With r²SCAN+rVV10, we obtain for Tl$_{2}$Hg$_{3}$Se$_{4}$ (Pbcn) a shear modulus of elasticity of 10 GPa and a Young modulus of 26 GPa.
Calculations on La2Pd3Si5 (Ibam) with r2SCAN yield a N_Si,p(E$_{F}$) of 0.103 per eV per atom of any kind.
With r²SCAN0, we obtain for orthorhombic ordered Rb₀.₂Li₀.₈F (Cmcm) a mean atomic volume of 10.5 Å³/atom.
With r²SCAN+rVV10, we obtain for CuGaTeI (P3m1) a mean atomic volume of 28.3 Å³/atom.
Calculations on LiCuO$_{2}$ (C2/m) (compare: structure) with PBEsol yield a GGA-PBEsol atomic volume of 9.32 Å³/atom and a PBEsol formation energy of -1.134 eV/atom.
With HSE06, we obtain for AgNO2 (Imm2) a calculated minimum direct band gap of 3.26 eV.
Calculations on NaTaS3 (C2/m) with r2SCAN yield a calculated minimum direct band gap of 0.67 eV.
Calculations on HfMn$_{3}$Rh$_{4}$ (R$\bar{3}$m) with r2SCAN yield an E$_{f}$ of -0.66 eV/atom.
With PBE, we obtain for Er$_{4}$Rh$_{7}$In$_{6}$ (Im$\bar{3}$m) a mean atomic volume of 19.8 Å³/atom.
Calculations on SrCaO$_{2}$ (I4$_{1}$/amd) with G0W0@r²SCAN yield an offset of the lowest direct bandgap above the fundamental bandgap in one-shot GW before excitonic corrections of 0.00 eV.
With HSE06, we obtain for HgBe$_{4}$S$_{5}$ (I$\bar{4}$) a calculated energy gap of 4.28 eV.
Measurements on LuVO3 (Pnma) find an ordered moment of 1.18 μB (distorted perovskite, for V, 4.2 K, neutron diffraction). With PBE, we obtain for LuVO$_{3}$ perovskite a site magnetic moment (max.) of 1.47 Bohr magnetons, a magnetization of 0.42 T, an absolute spin polarisation at the Fermi level of 100 % and an E(lowest non-FM order) − E(FM) of 11 meV per magnetic atom.
With HSE06, we obtain for RbZn$_{4}$P$_{3}$ (P4/mmm) a calculated minimum direct band gap of 0.99 eV.
With r²SCAN+U, we obtain for MnTcO$_{3}$ (Pnma) an E$_{f}$ of -1.87 eV/atom.
With r2SCAN, we obtain for ScRe$_{3}$Si$_{8}$ (P4/mmm) a mean atomic volume of 13.4 Å³/atom.
Calculations on vacancy-ordered double perovskite Cs$_{2}$TeBr$_{6}$ with r2SCAN yield a mass density of 4.27 g/cm3, a signed distance to the hull of all other phases (positive above) of -112 meV per atom and an atomization energy per atom of 2.54 eV/atom.